Crystal, Symmetry, Theory, Calculated band gap [eV]
Br12 Ge1 Pb4 Sn1, "C2/m, No. 12", GW (G0W0@r2SCAN), 3.08